At the HSE06 (partly with r2SCAN force constants) + T-matrix level, Fe_Si in 4H-silicon carbide (space group P63mc) (4H polytype, hexagonal silicon site, q = -1, 5 unpaired spins) (remark: not checked against measurements; the defect's scattering is probably a little low; a weak resonance can come from the cell's size; leaves out scattering by the defect's spin or reorientation) shows a frequency of resonant phonon scattering of 6.2 THz.